First-principles data

| compound | symmetry | method | ρ [g cm⁻³] | energy of cohesion [eV per atom] |
|---|---|---|---|---|
| Na₂CaO₂ | #122 | DFT (r2SCAN) | 2.43 | 3.94 |